compound & system & method & remark & ΔE$_{ads}$ relative to the clean surface (positive = weaker adsorption) [eV] \\
\hline
adsorbed H$_{2}$ on RhAl(110) (mixed Al/Rh termination, I precoverage 4.9 nm⁻²) & surface cell area 1.01 nm² & rev-vdW-DF2 & this method missed its lab check on clean surfaces; it may split as it lands & 0.37 \\